With r2SCAN, we obtain for NaBaAgHfS4 [No. 112] a CBM effective mass of 0.87 m_0.
With r2SCAN+D3(BJ), we obtain for C7H6ClNO2 [No. 2] (P = 6 GPa) (remark: doubtful: the cell isn't fully relaxed) a CBM effective mass of 3.67 m_0.
Calculations on Y2NiZnO6 [No. 148] with PBEsol yield a CBM effective mass of 2.26 m_0.
Calculations on TeSeO4 [No. 46] (under biaxial strain of -1.5% in the (100) plane) with r2SCAN yield a CBM effective mass of 0.49 m_0.
With r2SCAN, we obtain for ordered Ba0.5Sr0.5Ge2O3 [No. 38] a CBM effective mass of 0.34 m_0.
With mTASK, we obtain for PbAg2GeO4 [No. 23] (P = 8 GPa) a CBM effective mass of 0.68 m_0.
Calculations on C10H2F4O2S [No. 2] with OFR2 yield a CBM effective mass of 1.08 m_0.
With r2SCAN, we obtain for ordered AgAl0.5In0.5STe [No. 5] a CBM effective mass of 0.16 m_0.
Calculations on lutetium pyrosilicate [No. 227] with PBEsol yield a CBM effective mass of 1.12 m_0.
Calculations on C5FeO5 [No. 15] (P = 1 GPa) with LDA+U yield a CBM effective mass of 3.58 m_0.
With HLE16, we obtain for HgAl4As4S [No. 160] a CBM effective mass of 0.16 m_0.
Calculations on HgGaBr4 [No. 2] with PBEsol+D3(BJ) yield a CBM effective mass of 0.94 m_0.
With TASK, we obtain for RbAlP [No. 12] (under uniaxial strain of +0.8% in the [010] direction) a CBM effective mass of 0.59 m_0.
Calculations on Pb2ZnO2Cl2 [No. 12] with r2SCAN+rVV10 yield a CBM effective mass of 0.45 m_0.
With HSE06+D3, we obtain for ZrTeSe4 [C2/m] a CBM effective mass of 0.17 m_0.
With AM05, we obtain for half-Heusler HfPtPb [F-43m] a CBM effective mass of 0.71 m_0.